First-principles data

| compound | symmetry | case | observed | method | remark | ρ_ab (phonon-limited, 300 K) [micro-ohm cm] | c-axis electron-phonon resistivity at 300 K [micro-ohm cm] | electron-phonon mass enhancement parameter λ | mean free path of electrons at 300 K [nm] |
|---|---|---|---|---|---|---|---|---|---|
| MgZnSi | P6̄2m | - | - | DFT-r2SCAN | - | 20.71 | 10.34 | 0.534 | 8.966 |
| Zr6CN5 | P-3m1 | on the lattice of Ti6CN5 | - | DFT-r2SCAN | - | 7.059 | 8.829 | 0.511 | 11.24 |
| Ca₂Cu₃Sn | R3̄m | - | - | DFT-r2SCAN | - | 24.66 | 16.25 | 0.407 | 7.477 |
| TaPd2In | P4/mmm | - | - | DFT-r2SCAN | doubtful | 21.99 | 21.05 | 0.739 | 5.468 |
| Sc3Sb2S | P-3m1 | - | - | DFT-r2SCAN | - | 33.88 | 74.21 | 0.311 | 6.417 |
| V₃W₅ | P4/mmm | on the lattice of Ta3W5 | - | DFT-r2SCAN | - | 8.675 | 12.68 | 0.299 | 10.91 |
| Sr₂NiCu | R3m | on the lattice of Sr2AuCu | - | DFT-PBEsol | - | 16.13 | 17.65 | 0.189 | 12.40 |
| IrRh₂Pt | I4/mmm | - | - | DFT-r2SCAN | - | 6.655 | 9.859 | 0.391 | 6.935 |
| CaY₂SnC | P4/mmm | - | - | DFT-r2SCAN | doubtful | 48.80 | 37.54 | 0.107 | 24.39 |
| VNb5N6 | R32 | - | - | DFT-PBEsol | doubtful | 28.95 | 41.78 | 0.099 | 19.40 |
| YCuAs | P6₃/mmc | - | - | DFT-PBEsol | - | 31.02 | 43.72 | 0.437 | 4.417 |
| Al₂WMo | P4mm | - | - | DFT-r2SCAN | - | 11.32 | 27.85 | 0.281 | 10.38 |
| Mg₅PdAl | P4/mmm | - | - | DFT-r2SCAN | - | 6.491 | 8.269 | 0.247 | 19.78 |
| Zr6Si2P | P-62m | on the lattice of Zr6Al2P | - | DFT-r2SCAN | - | 78.56 | 15.11 | 0.185 | 10.66 |
| ZrNb | P4/nmm | - | Nb0.5Zr0.5 (alloy, Im-3m): resistivity 63 μΩ cm (polycrystal, 273 K, alloy wire); Nb0.5Zr0.5 (alloy, bcc, Im-3m): electron–phonon coupling constant 0.88 (by McMillan's formula) | DFT-PBEsol | - | 36.36 | 58.13 | 1.544 | 1.641 |
| Pd3InCu2 | P-3m1 | - | - | DFT-r2SCAN | - | 8.808 | 8.997 | 0.262 | 13.34 |
| TaMo₂AlB₈ | P6/mmm | - | - | DFT-r2SCAN | - | 23.30 | 60.85 | 0.714 | 4.438 |
| TaHfW₃ | I4mm | - | - | DFT-r2SCAN | - | 9.980 | 20.82 | 0.485 | 7.283 |
| W5Mo | P-3m1 | on the lattice of Ta5Mo | - | DFT-PBEsol | - | 7.905 | 7.991 | 0.343 | 12.55 |
| Nb₃VGa₂C₂ | P3m1 | - | - | DFT-r2SCAN | - | 21.98 | 72.28 | 0.476 | 4.853 |
| ScRhPtIn | I-4m2 | - | - | DFT-r2SCAN | - | 29.50 | 3.571 | 0.177 | 18.03 |
| Nb5VCN5 | P3m1 | - | - | DFT-r2SCAN | - | 19.54 | 83.84 | 0.203 | 10.20 |
| InGaTe₂ | P4/mmm | at 3 GPa | - | DFT-PBEsol | - | 18.69 | 16.68 | 0.647 | 8.205 |
| NbW₃MoC₅ | P3m1 | - | - | DFT-r2SCAN | - | 20.15 | 68.40 | 0.322 | 9.021 |